[B2GP-PLYP-D3(BJ)//ωB97X-D3(BJ)] gas-phase DEA channel Zr(SiCl3)Cl3 + e⁻ → ZrCl3 + SiCl3⁻ (remark: not checked against measurements): thermochemical threshold energy at 0 K = -0.27 eV
[B2GP-PLYP-D3(BJ)//ωB97X-D3(BJ)] gas-phase negative ion formation via e⁻ + TaF3(NH2) → TaF2(NH2) + F⁻ (remark: not checked against measurements): thermochemical threshold energy at 0 K = 2.40 eV
[B2GP-PLYP-D3(BJ)//ωB97X-D3(BJ)] dissociative attachment of an electron to the isolated 1:1 pyridine adduct of GaBr3 to give the GaBr3⁻ anion and free pyridine, py: pyridine (remark: not checked against measurements): thermochemical threshold energy at 0 K = -0.47 eV
[ωB97M-V//ωB97X-D3(BJ)] gas-phase dissociative electron attachment e⁻ + RhCp(C4H6) → RhCp⁻ + 1,3-C4H6, ligand: butadiene (remark: not checked against measurements): thermochemical threshold energy at 0 K = 2.55 eV
[ωB97M-V//ωB97X-D3(BJ)] gas-phase dissociative ionization e⁻ + BMe2(SiCl3) → BMe(SiCl3) + CH3⁺ + 2 e⁻ (remark: not checked against measurements): thermochemical threshold energy at 0 K = 14.16 eV
[ωB97M-V//ωB97X-D3(BJ)] gas-phase dissociative ionization e⁻ + ReO2Me → Re(O)Me + O⁺ + 2 e⁻ (remark: not checked against measurements): thermochemical threshold energy at 0 K = 20.48 eV
[ωB97M-V//ωB97X-D3(BJ)] the gas-phase ion-pair formation e⁻ + CFBr2I → CBr2I⁺ + F⁻ + e⁻ (remark: not checked against measurements): thermochemical threshold energy at 0 K = 8.77 eV
[PBE0-D3(BJ)//ωB97X-D3(BJ)] gas-phase ion-pair formation e⁻ + NiCp(OH) → Ni(OH)⁺ + Cp⁻ + e⁻ (remark: not checked against measurements): thermochemical threshold energy at 0 K = 10.05 eV
[r2SCAN-D4//ωB97X-D3(BJ)] the gas-phase dissociative ionization e⁻ + Mo(NtBu)2(OH)2 → Mo(NtBu)(OH)2 + NtBu⁺ (rearranged) + 2 e⁻ (remark: not checked against measurements; a ground state's spin is unsure): thermochemical threshold energy at 0 K = 10.65 eV
[CCSD(T)//ωB97X-D3(BJ)] electron-impact fragmentation of C2H5F gas into the cation CH3CHF⁺ and the atomic anion H⁻, parent molecule: fluoroethane (remark: not checked against measurements): thermochemical threshold energy at 0 K = 11.38 eV
[ωB97M-V//ωB97X-D3(BJ)] NH⁺ + C + 2e⁻ channel in electron ionization of gaseous HNC, parent molecule: hydrogen isocyanide (remark: a ground state's spin is unsure): thermochemical threshold energy at 0 K = 22.57 eV
[PBE0-D3(BJ)//ωB97X-D3(BJ)] gas-phase dissociative electron attachment e⁻ + ZrCpH2 → ZrCpH + H⁻ (remark: not checked against measurements): thermochemical threshold energy at 0 K = 2.25 eV
[PBE0-D3(BJ)//ωB97X-D3(BJ)] gas-phase dissociative ionization e⁻ + Rh(hfac)(CO) → Rh(hfac) + CO⁺ + 2 e⁻, hfac: hexafluoroacetylacetonato (remark: not checked against measurements; a ground state's spin is unsure): thermochemical threshold energy at 0 K = 16.19 eV
[PBE0-D3(BJ)//ωB97X-D3(BJ)] the gas-phase dissociative electron attachment e⁻ + HOCH2CH2OH → HOCH2CH2O + H⁻, parent molecule: ethylene glycol (remark: not checked against measurements): thermochemical threshold energy at 0 K = 3.64 eV
[r2SCAN-D4//ωB97X-D3(BJ)] gas-phase dissociative ionization e⁻ + Si(vinyl)Cl → SiCl + C2H3⁺ + 2 e⁻ (remark: not checked against measurements): thermochemical threshold energy at 0 K = 12.11 eV
[ωB97M-V//ωB97X-D3(BJ)] the gas-phase dissociative ionization e⁻ + GeH2MeCl → GeH2Cl⁺ + CH3 + 2 e⁻ (remark: not checked against measurements): thermochemical threshold energy at 0 K = 11.31 eV
[ωB97M-V//ωB97X-D3(BJ)] gas-phase dissociative electron attachment e⁻ + Hf(CH2tBu)Cl3 → HfCl3 + CH2tBu⁻ (remark: not checked against measurements): thermochemical threshold energy at 0 K = 3.19 eV
[PBE0-D3(BJ)//ωB97X-D3(BJ)] gas-phase dissociative ionization e⁻ + RhCp(PH3) → RhCp⁺ + PH3 + 2 e⁻ (remark: not checked against measurements; a ground state's spin is unsure): thermochemical threshold energy at 0 K = 8.15 eV
[ωB97M-V//ωB97X-D3(BJ)] NO2⁺ + H + 2e⁻ channel in electron ionization of gaseous HONO, parent molecule: nitrous acid: thermochemical threshold energy at 0 K = 13.00 eV
[PBE0-D3(BJ)//ωB97X-D3(BJ)] gas-phase dissociative ionization e⁻ + GaMe(nBu) → GaMe⁺ + nBu + 2 e⁻ (remark: not checked against measurements): thermochemical threshold energy at 0 K = 8.99 eV
[B2GP-PLYP-D3(BJ)//ωB97X-D3(BJ)] electron-attachment-induced NSi2H6 loss from gas-phase SiH(NSi2H6) giving SiH⁻ (remark: not checked against measurements): thermochemical threshold energy at 0 K = 3.55 eV
[ωB97M-V//ωB97X-D3(BJ)] the gas-phase dissociative electron attachment e⁻ + WO2Cl2 → WO2Cl + Cl⁻ (remark: not checked against measurements): thermochemical threshold energy at 0 K = 0.96 eV
[B2GP-PLYP-D3(BJ)//ωB97X-D3(BJ)] SbBr2⁻ formation by electron attachment to gas-phase SbHBr2 with loss of a neutral hydrogen atom (remark: not checked against measurements; a ground state's spin is unsure): thermochemical threshold energy at 0 K = 0.52 eV
[ωB97M-V//ωB97X-D3(BJ)] gas-phase dissociative electron attachment e⁻ + MoEtCl3 → MoEtCl2 + Cl⁻ (remark: not checked against measurements): thermochemical threshold energy at 0 K = 0.12 eV
[r2SCAN-D4//ωB97X-D3(BJ)] gas-phase ion-pair formation e⁻ + Hf(CH2Ph)Cl3 → Hf(CH2Ph)Cl2⁺ (rearranged) + Cl⁻ + e⁻ (remark: not checked against measurements): thermochemical threshold energy at 0 K = 7.23 eV
[PBE0-D3(BJ)//ωB97X-D3(BJ)] the gas-phase dissociative electron attachment e⁻ + SiH2Br → SiH2 + Br⁻ (remark: not checked against measurements): thermochemical threshold energy at 0 K = -0.03 eV
[PBE0-D3(BJ)//ωB97X-D3(BJ)] the gas-phase ion-pair formation e⁻ + GaH3(AsH3) → GaH2(AsH3)⁺ + H⁻ + e⁻ (remark: not checked against measurements): thermochemical threshold energy at 0 K = 8.70 eV
[B2GP-PLYP-D3(BJ)//ωB97X-D3(BJ)] electron-impact fragmentation of C2HCl3 gas into the cation CHClCCl⁺ and the atomic anion Cl⁻, parent molecule: trichloroethylene (remark: not checked against measurements): thermochemical threshold energy at 0 K = 8.87 eV
[PBE0-D3(BJ)//ωB97X-D3(BJ)] the gas-phase dissociative ionization e⁻ + Rh(EtCp)(cod) → Rh(EtCp)⁺ + cod + 2 e⁻, cod: 1,5-cyclooctadiene (remark: not checked against measurements): thermochemical threshold energy at 0 K = 9.94 eV
[ωB97M-V//ωB97X-D3(BJ)] gas-phase ion-pair formation e⁻ + Mo(cod)(CO)3 → Mo(CO)3⁻ + cod⁺ + e⁻, cod: 1,5-cyclooctadiene (remark: not checked against measurements): thermochemical threshold energy at 0 K = 9.76 eV
[r2SCAN-D4//ωB97X-D3(BJ)] gas-phase dissociative electron attachment e⁻ + MoOCl(OiPr) → MoOCl⁻ + OiPr (remark: not checked against measurements; a ground state's spin is unsure): thermochemical threshold energy at 0 K = 2.87 eV
[CCSD(T)//ωB97X-D3(BJ)] the gas-phase dissociative electron attachment e⁻ + Rh(O)H → RhO⁻ + H (remark: not checked against measurements; some of this molecule's thresholds have a large triples correction; spin-contaminated): thermochemical threshold energy at 0 K = 1.04 eV